1. ordered In0.5Ga0.5AlO3 [Cm, No. 8]: LDA (remark: doubtful: the cell and its end members may not have kept one structure) ΔE_mix vs. Cm GaAlO3 and Cm InAlO3 -20.91 meV per atom